Simulation summary

Calculations on Zn replacing Al complexed with Zn replacing Al in AlN (charge +1, spin 3/2, about Cs symmetry, nucleus: Al with 4 N at 1.87 to 1.91 Å, 1.91 Å from the atom with the most spin, mean of 2 alike, the higher in isotropic coupling's size of 2 such) with HSE (remark: the isotropic part lacks core polarization) yield a ²⁷Al isotropic hyperfine coupling constant of -8.21 MHz and a b(²⁷Al) = (A∥ − A_iso)/2 of 0.42 MHz.

With HSE06 ΔSCF on r2SCAN+rVV10 geometries, we obtain for an O atom (in C4H8O; bonded to C, and to Si of the surface) of reacted butanal (turned into C5H11O (with CH3 from the slab, on Si)) on a-SiO2 capped with 2.1 trimethylsiloxy and 2.1 OH groups per nm² (coverage 0.69 per nm²) (remark: not checked against measurements; one small patch, and a learned potential made the glass; the surface is metastable, as it has a lower form; other products may be lower) a core-level O 1s binding-energy shift (relative to O bonded to C in gaseous butanal) of -1.69 eV.

Calculations on Li replacing Ga complexed with Al replacing Ga in β-Ga2O3 (charge -1, spin 1/2, on the Ga site with 4 O at a mean 1.84 Å and the Ga site with 6 O at a mean 2.00 Å, about C1 symmetry, nucleus: Ga with 4 O at 1.83 to 1.86 Å, 4.27 Å from the atom with the most spin) with HSE (remark: the isotropic part lacks core polarization) yield a ⁶⁹Ga principal hyperfine coupling constant (smallest in magnitude) of -3.14 MHz, a ⁶⁹Ga principal hyperfine coupling constant (second largest in magnitude) of -3.67 MHz and a largest-magnitude principal value of the ⁶⁹Ga hyperfine tensor of -3.99 MHz.

With RPBE//rev-vdW-DF2, we obtain for the reaction NH* + O* → OH* + N* on Pt(111) (remark: not checked against measurements) an energy of reaction with all species adsorbed separately of 0.27 eV.

With rev-vdW-DF2, we obtain for adsorbed SiCl3 on Si/Ti-terminated Ti5Si3(0001) (remark: the program warned about an electronic state) a smallest bond length between Cl of the adsorbate and Ti of the surface of 2.66 angstrom, a smallest bond length between Si of the adsorbate and Ti of the surface of 2.58 angstrom and an adsorbate Cl–Si bond length of 2.15 angstrom.

Calculations on a vacant O site complexed with Hf replacing Al in alpha-Al2O3 in No. 167 (charge -2, spin 1/2, about C1 symmetry, nucleus: O with 3 Al at 1.83 to 1.99 Å and 1 Hf at 2.11 Å, 2.11 Å from the atom with the most spin) with DD-PBE0 on HSE06 geometries yield an isotropic hyperfine interaction with the oxygen-17 nucleus of -10.5 MHz, an A_dip(¹⁷O) (A∥ = A_iso + 2A_dip) of -6.50 MHz, a ¹⁷O NQCC of 3.06 MHz and a net spin within the atom's Voronoi cell of 0.069 electrons.

With GGA-PBEsol, we obtain for the amorphous phase of Ru48Al12C40 (melt-quenched) (remark: some light atoms bonded to each other; a learned potential made the glass) a density of 8.26 g/cc.

With r2SCAN on HSE06 geometries, we obtain for Mn replacing Ga complexed with In replacing Ga in GaN (charge -1, spin 5/2, about Cs symmetry, nucleus: Ga with 4 N at 1.90 to 1.96 Å, 3.18 Å from the atom with the most spin, mean of 2 alike) a CQ(⁶⁹Ga) of -12.6 MHz and a net spin within the atom's Voronoi cell of 0.011 electrons.

With rev-vdW-DF2, we obtain for O2 on bare WC(0001) (W termination) (coverage 1.14 per nm², intact) (remark: the same calculation in r2SCAN+rVV10 missed its lab check; at best metastable, as a reacted form is lower in r2SCAN+rVV10) an adsorption energy E_ads (negative = exothermic) of -1.26 eV.

With HSE06 + one-dimensional multiphonon theory, we obtain for a vacant Si site complexed with P replacing Si in 4H-SiC in No. 186 (on the hexagonal site of Si and the quasi-cubic site of Si, net spin 3 μB at charge 0 and 2 μB at charge -1, in a metastable form at charge 0) (remark: other routes probably dominate; such values missed their lab check badly, and real capture can be far faster) a direct NMP hole capture cross section, 300 K, charge state -1 of 1e-21 cm², a direct NMP hole capture cross section, 150 K, charge state -1 of 1e-21 cm², a direct NMP hole capture cross section, 450 K, charge state -1 of 2.1e-21 cm², a nonradiative hole capture coefficient at 300 K, direct multiphonon emission, for a centre initially in charge state -1 of 9.3e-15 cm³/s and a local Arrhenius activation energy of the cross-section for capturing a hole at charge -1, near 300 K of 0.03 eV.

With r2SCAN+rVV10, we obtain for the etch step Br2(g) → Br (on 1 O) + Br (on 2 In) (Br2 breaking its Br-Br bond) on bare bixbyite In2O3(111) (1.78 nm² cell) (remark: charges from the smooth valence density) a transition-state Bader charge q of the reacting indium atom of 1.86 e and a transition-state Bader charge q of the reacting oxygen atom of -1.03 e.

With r2SCAN + T-matrix and Boltzmann transport, we obtain for Ce replacing Zn in ZnO (charge +2, no free-carrier scattering, 1e20 defects/cm³) (remark: this method missed its lab check on dopants that give free carriers; the defect's scattering is probably a little low) a mean phonon scattering rate at 1.5 THz due solely to defect-induced IFC changes of 39 ns⁻¹, a mean phonon scattering rate at 2 THz due solely to defect-induced IFC changes of 110 ns⁻¹, a mean phonon scattering rate at 3 THz due solely to defect-induced IFC changes of 76 ns⁻¹ and a mean phonon scattering rate at 4 THz due solely to defect-induced IFC changes of 54 ns⁻¹.